When KLaSn2O6 (space group P4/mmm) (started as P4/mmm) is calculated with r²SCAN, the lattice constant a is 4.050 Å, the lattice constant c is 8.157 Å, the density is 6.347 g/cm³, the mean distance to the nearest neighbour is 2.183 Å and the shortest distance from Sn to another atom is 2.003 Å.